We ran PBE on a (001)-oriented Co4Fe surface in Immm (12.6 Å film) and found that its mean nearest-neighbor separation is 2.433 angstrom, its slab thickness between the outermost nuclei is 11.09 angstrom and its shortest interatomic contact is 2.393 angstrom.
When the neutral Ga vacancy in CsCl-type GaNi (32-atom cell, Ga-rich) is calculated with LDA (remark: doubtful: it includes the strain energy of another functional's geometry), the E_form is 1.84 eV.